Task: estimate the r²SCAN result for NbTaAu2Ag4Se3S5 in Pm, monoclinic.
Answer: formation energy -0.5 eV atom⁻¹

Q: What does HSE06 give for Li2SiSe2S in Cc?
A: The formation energy is -1.0 eV atom⁻¹.

Task: estimate the r²SCAN result for AgGeBi in P3m1 (remark: doubtful: the cell's symmetry or starting geometry may have kept it from a lower structure).
Answer: formation energy 0.3 eV atom⁻¹

Q: What does LDA give for SnSc4N2Se in P-6m2, hexagonal?
A: The formation energy is -1.8 eV atom⁻¹.

Task: estimate the PBEsol result for Sr2PtZn in R3m.
Answer: formation energy -0.6 eV atom⁻¹

Q: What does PBEsol give for lead thiosilicate (Pb2SiS4) in Ama2, orthorhombic?
A: The formation energy is -0.6 eV atom⁻¹.

Task: estimate the r²SCAN result for Zr2ZnAl3 in R-3m.
Answer: formation energy -0.6 eV atom⁻¹

Q: What does PBEsol give for AlInY2S6 in R3, rhombohedral?
A: The formation energy is -1.4 eV atom⁻¹.